Computed values

Calculations on the reaction Cu(iPr-amd)* + H* → Cu* + HiPr-amd* on Al-terminated θ-CuAl2(001) precovered with 16.4 H per nm² (1.83 nm² cell, HiPr-amd: N,N'-diisopropylacetamidine, iPr-amd: N,N'-diisopropylacetamidinate) with rev-vdW-DF2 (remark: the barrier may be too high, as the path starts above the reactants' lowest state; the surface itself rearranges; the layer rearranges into a higher form than its reference, and a lower one may exist; may include a further rebuilding of the surface; the barrier may be too low, as DFT didn't follow the whole path) yield a Cu-N bond length in the transition state (breaking bond) of 2.25 angstrom, a N-H bond length in the transition state (forming bond) of 1.53 angstrom, a magnitude of the imaginary frequency at the transition state in the rigid-slab approximation of 1227 cm-1, a Bader charge on the adsorbate in the transition state (net) of -1.23 e and a ZPE difference between transition state and initial state of -0.07 eV.